Calculated properties

We ran r2SCAN with HSE06 band edges on a P dopant on an O site in monoclinic hafnium dioxide (P21/c, No. 14) (substitutional on Wyckoff letter e (multiplicity 4), CN(Hf) = 3, CN(O) = 1, overall mean neighbour distance 2.19 Å) (remark: an unsure finite-size correction; the host's gap may be too narrow; this method missed its lab check) and found that its transition level above valence band (+5/+3) is 2.37 eV and its transition level below conduction band (+5/+3) is 3.32 eV.
We ran PBEsol ΔSCF on r2SCAN+rVV10 geometries on a Si atom (in H7NSi3; bonded to 3 H and N, and to Ti of the surface) of reacted trisilylamine (split into H8NSi3 (on Si and Ti) and H (on Si and Ti)) on clean C54-TiSi2(001) (adsorption density 0.64 nm⁻²) (remark: its lab check passed, but had no case like this; the thin slab distorts; the surface is metastable, as it has a lower form; other products may be lower) and found that its core-level Si 2p3/2 binding energy (from the Fermi level, calibrated to one measured line) is 101.21 eV and its core-level Si 2p3/2 binding-energy shift (relative to the substrate's own line) is 2.06 eV.
We ran transition-state theory on rev-vdW-DF2//r2SCAN+rVV10 on the reaction [C6H6N]* + Hf(OiPr)4 → OiPr* + [C6H6N]Hf(OiPr)3 (Hf(OiPr)4 = tetraisopropoxohafnium) at a full inhibitor layer of aniline (bound by aniline → C6H6N* + ½ H2; 5.4 per nm²) on bare Cu(111) surface (1.48 nm² periodic slab, gas held at 10 Pa) (remark: not checked against measurements; a surface atom is drawn up, over an unknown barrier; with estimated vibrations) and found that its Arrhenius activation energy of desorption of the gaseous product (250 °C) is 1.47 eV and its log10 of the rate constant of desorption of the gaseous product in s⁻¹ (250 °C) is 5.1.
We ran DD-PBE0 on O vacancy in amorphous In–Zn–O with a cation ratio In:Zn of 1:1 (EF − E_CBM = 0, Δμ = 0 with respect to ½O2) (remark: a learned potential made the glass; not checked against measurements) and found that its standard deviation over samples of the lowest formation energy plus long-range migration barrier (charge +2) is 0.27 eV.
We ran DFT (r2SCAN) on Nb on Si's site in α-quartz SiO2 (P3221) (charge +1, atom: O with 1 Si at 1.65 Å and 1 Nb at 1.83 Å, 1.8 Å from the defect) and found that its Bader charge of O (ground state) is -1.31 e and its change in the Bader charge of O (from the perfect crystal) is 0.31 e.
When Ge–H bond scission by OH⁻(aq) in the GeH(GeH3)2-H cluster model of germanium (no further explicit waters, etchant at 1 mol/L, direct path with no adduct) is calculated with LC-ωPBE-D3(BJ)/SMD//B3LYP-D4 (remark: this method missed its lab check; no saddle was found, so a constrained structure stands in for it; with so few waters the separated reactants lie too high, so the etchant seems too reactive), the Gibbs energy of the first transition state relative to the separated reactants (Ge-O forms and Ge-H breaks, 25 °C) is 85.7 kJ/mol.
When Ga on In's site with added H near the interface of amorphous HfO2 on amorphous In2O3 (3.1 Å into the amorphous In2O3 from interface 1) is calculated with hybrid DFT (HSE06) (remark: one site in one model; not checked against measurements), the binding energy (positive if bound) relative to interstitial H 4.9 Å into the amorphous In2O3 (Fermi level at the VBM of amorphous In2O3) is -0.22 eV, the binding energy (positive if bound) relative to interstitial H 4.9 Å into the amorphous In2O3 (Fermi level at mid-gap of amorphous In2O3) is -0.22 eV and the binding energy (positive if bound) relative to interstitial H 4.9 Å into the amorphous In2O3 (Fermi level at the CBM of amorphous In2O3) is 0.09 eV.
When polar orthorhombic (Pca21) Hf0.5Zr0.5O2 with Gd on 6.25% of the cation sites and compensating vacancies on 1.56% of the O sites ((001) film, -1% biaxial strain, one Hf15Zr15Gd2O63 SQS) is calculated with DFT (PBEsol) (remark: not checked against measurements), the lattice constant a is 5.207 Å, the lattice constant b is 5.002 Å and the lattice constant c is 5.123 Å.